First-principles data

Crystal; Case; Theory; Remark; Quadrupole coupling C_Q of ¹¹⁵In [MHz]; Field-gradient asymmetry η
amorphous In-Zn-O with In:Zn = 5:1; "In atom (with a share of the trapped electrons; neighbours O at 2.06, 2.21, 2.22 and 2.24 Å; nearest metal In at 3.01 Å; 1.94 Å from the defect) at an O vacancy (charge 0; the missing O was bonded to 3 In; nearest metals In at 1.8 Å, In at 1.9 Å, In at 2.4 Å, Zn at 3.0 Å and In at 3.8 Å)"; HSE06 on r²SCAN geometries; "such values missed their lab check, which had only other elements; a learned potential made the glass"; -147; 0.69